Sn₃Cu₂Mg₃ in Amm2
functional: r2SCAN meta-GGA
net magnetization: 0.0 μB/atom